Calculated properties

With ωB97X-D3(BJ), we obtain for an intermediate of the gas-phase ligand exchange NbF5 + AlH(CH3)2 → NbHF4 + Al(CH3)2F (singlet, with both the old and the new bonds) a S − ΣS(free reactants) at 298 K, 1 bar of -170.6 J/(mol K), a bond length d_Nb–Al of the additional bond between the two reacting species of 2.98 Å, a Nb-Al Mayer bond order (extra bond between the reactants) of 0.17 and a q_Hirshfeld (first reactant fragment) of -0.04 e.